First-principles data

According to r2SCAN+rVV10//rev-vdW-DF2, the reaction Ti(CH3CH(CH3)O)* → Ti* + CH3CH(CH3)O* on Al-terminated γ-TiAl(110) (remark: this method puts whole depositions too far uphill; the energy of spin polarization is rev-vdW-DF2's; the slab's lower magnetic state isn't used) has a ΔrE for separately adsorbed species of 0.74 eV.
According to r2SCAN+rVV10, the reaction Cl* + H* → HCl(g) (recombinative desorption) at facing atoms of two dimer rows (Si-Cl and Ge-H) on hydrogen-passivated (2×1) reconstruction of the silicon (001) surface, outside the reaction site (2.36 nm² slab cell) (remark: not checked against measurements; a state with two lone dangling bonds may have a lower, spin-polarized form) has a ΔE_rxn (separated products) of 2.90 eV.
According to RPBE//rev-vdW-DF2, the elementary step CH3* + O* → CH2* + OH* on Pt(111) (remark: not checked against measurements) has a ΔrE for separately adsorbed species of 0.17 eV.
At the HSE06-D3(BJ)//r2SCAN+rVV10 level, the reaction APTES → Si(OEt)2(C3H8N)* + OEt* (with further changes of bonds; APTES = (3-aminopropyl)triethoxysilane) on amorphous HfO2 with 6.7 OH per nm² (1.19 nm² cell) (remark: not checked against measurements; one patch of a glass that a learned potential made; other bonds change too) shows a final-state energy with products adsorbed, relative to reactants at infinite separation of -2.61 eV.
At the rev-vdW-DF2 level, the reaction SiI3* → SiI2* + I* on Si/Ti-terminated C54-TiSi2(131) (axes a < b < c) (remark: not checked against measurements) shows a ΔrE for separately adsorbed species of -0.37 eV.
At the r2SCAN+rVV10//rev-vdW-DF2 level, the elementary step MoCl4* + SiI3* → MoCl3* + SiClI3* on Si-terminated tetragonal MoSi2(112) (remark: this method puts whole depositions too far uphill; an adsorbate has partly split) shows a ΔrE for separately adsorbed species of -1.59 eV.
At the r2SCAN+rVV10//rev-vdW-DF2 level, the dissociation of adsorbed CH2CH into adsorbed C2H2 and H on the Co/Si-terminated CoSi(100) surface (remark: not checked against measurements; the slab's lower magnetic state isn't used) shows a ΔrE for separately adsorbed species of 0.84 eV.
According to HSE06-D3(BJ)//r2SCAN+rVV10, the reaction O-H* + (O)2AlEt* → (O)3Al* + C2H6 (later ligand exchange; following O-H* + AlEt3 → O-AlEt2* + C2H6 and then O-H* + O-AlEt2* → (O)2AlEt* + C2H6; the grafted Al is bonded to two O of the surface) on amorphous SiO2 with 4.1 OH per nm² (1.45 nm² cell) (remark: not checked against measurements; may be largely strain; one patch of a glass that a learned potential made) has a ΔE_rxn (separated products) of 0.96 eV.
According to optB88-vdW//rev-vdW-DF2, the reaction AlH(CH3)2F* → Al(CH3)2F* + H* on Al/Ir-terminated IrAl(110) (remark: this method puts whole depositions too far uphill; a bond is so stretched that an adsorbate may be little more than its pieces) has a ΔrE for separately adsorbed species of -0.09 eV.
According to rev-vdW-DF2//r2SCAN+rVV10, the etch step *GaCl + *N + HF(g) + H2O(g) → *GaCl-F + *N-H + H2O(g) (HF splitting its H-F bond over GaCl and N, with H2O as the proton's relay) on GaN(0001), with three Cl for every four top Ga atoms (1.05 nm² cell, N site starting with 1.93, 1.94, 1.95 and 1.98 Å bonds to Ga) (remark: not checked against measurements; other bonds change too; the polar slab has an unscreened field; the product isn't quite the equation's) has a ΔE_rxn (separated reactants → separated products) of 0.66 eV, an energy of reaction from the isolated reactants to the adsorbed products, without desorption of 0.04 eV and a desorption energy of the gaseous reaction product of 0.61 eV.
According to RPBE//r2SCAN+rVV10, the reaction phenol → C6H5O* + H* (by C-H scission, on the surface's metal atoms) on bare TiN(100) surface (lateral cell area: 1.16 nm²) (remark: not checked against measurements) has a ΔE, separated reactants → adsorbed products, annealed surface of 0.92 eV.
According to RPBE//rev-vdW-DF2, the reaction H2* → 2 H* on Al-terminated RuAl(100) precovered with 1.9 tmm per nm² (1.07 nm² cell, tmm: trimethylenemethane) (remark: not checked against measurements) has a ΔrE for separately adsorbed species of -0.25 eV.